DFT results

When an orthorhombic zinc silicon nitride(100) slab [Pna2_1] (thickness t = 7.9 Å) is calculated with r²SCAN, the surface formation energy is 2.12 J/m2. When the (001) surface of HfO2 [Pbca] (10.1 Å film) is calculated with GGA-PBEsol, the surface formation energy is 1.84 J/m2. We ran GGA-PBEsol on the (101) facet of β-copper(I) tetraiodomercurate(II) (thickness t = 5.6 Å) and found that its surface formation energy is 0.16 J/m2. We ran TPSS on the (110) surface of tetragonal SiS2 [I-42d] (11.4 Å film) (remark: doubtful: it includes the strain energy of another functional's geometry) and found that its surface formation energy is 0.54 J/m2.